First-principles data

* C18H18N2 in P-1: hybrid DFT (HSE06) theoretical band gap 3.44 eV
* V₁₂FeSn₃ in Pmmm: DFT (r2SCAN) electrons per atom (filled shells, V 3d) 4.0, band centre from the Fermi level (filled shells, V 3d) -1.52 eV, electrons per atom (filled shells, Fe 3d) 6.7, band centre from the Fermi level (filled shells, Fe 3d) -2.55 eV, electrons per atom (filled shells, Sn 5s) 1.3, band centre from the Fermi level (filled shells, Sn 5s) -8.66 eV
* TeSe₃O₉ in Cc: DFT (r2SCAN) elastic constant (C11) 45.3 GPa, elastic constant (C12) 5.8 GPa, elastic constant (C13) 21.3 GPa, elastic constant (C22) 34.5 GPa, elastic constant (C23) 11.9 GPa, elastic constant (C33) 55.7 GPa
* Cs₂In₄O₇ in P3̄1m: r2SCAN shifted to the HSE06 gap onset of direct absorption at 1 per μm 3.18 eV, theoretical onset above band gap 0.15 eV, onset of direct absorption at 10 per μm 3.96 eV, direct absorption at 589 nm 0.00 per μm, efficiency of an ideal solar cell 0.5 μm thick by direct absorption 2.7 %
* NaGaUO₅ in C2/c: DFT (r2SCAN) field gradient Vzz (Na) 1.57 ×10²¹ V/m², field gradient's asymmetry (Na) 0.10, quadrupole coupling size (Na) 3.95 MHz, highest NQR line (Na) 1.98 MHz, field gradient Vzz (Ga) 2.48 ×10²¹ V/m², field gradient's asymmetry (Ga) 0.84
* Li₄ScCrO₆ in C2: r2SCAN+U magnetisation 0.11 T
* RbCoFe₂Cl₈ in P1̄: r2SCAN+U+rVV10 nearest neighbours (Fe–Cl) 2.22 Å, nearest neighbours (Co–Cl) 2.40 Å, nearest neighbours (Rb–Cl) 3.29 Å
* Y₂CuAl₃ in Cm: DFT (r2SCAN) volume 20.3 Å³/atom
* half-Heusler MgNiBi: DFT (r2SCAN) mean Bader charge (Mg) 1.57 e, mean Bader charge (Ni) -0.94 e, mean Bader charge (Bi) -0.63 e
* Sm3NiGaS7 in P63: DFT (r2SCAN) field gradient Vzz (Ni) 1.07 ×10²¹ V/m², field gradient's asymmetry (Ni) 0.00, quadrupole coupling size (Ni) 4.21 MHz, highest NQR line (Ni) 2.10 MHz, field gradient Vzz (Ga) -0.21 ×10²¹ V/m², field gradient's asymmetry (Ga) 0.00
* Li₂Ca₂BiSb in P6̄m2: hybrid DFT (HSE06) theoretical band gap 0.79 eV
* WCrB₂ in I4₁md: DFT (r2SCAN) bulk modulus 285 GPa
* PbMo(BO₃)₂ in R3̄: r2SCAN+U effective density of valence states at 300 K 2.3e+20 per cm³, distance to the next valence band of its spin 0.19 eV, distance to the valence top of the other spin 1.00 eV
* C₁₂H₁₆I₃KMnO₁₅ in P1: r2SCAN+U+rVV10 nearest neighbours (H–O) 0.98 Å, nearest neighbours (H–C) 1.09 Å, nearest neighbours (C–O) 1.21 Å, nearest neighbours (Mn–O) 2.16 Å, nearest neighbours (H–I) 2.48 Å, nearest neighbours (K–O) 2.73 Å
* La2Ga in Pnma: DFT (r2SCAN) elastic constant (C44) 18.8 GPa, elastic constant (C55) 18.9 GPa, elastic constant (C66) 18.5 GPa
* gadolinium pyrosilicate in P4₁2₁2: DFT (r2SCAN) hole mass (in the ab plane) 2.6 m_e, hole mass (along c) 39 m_e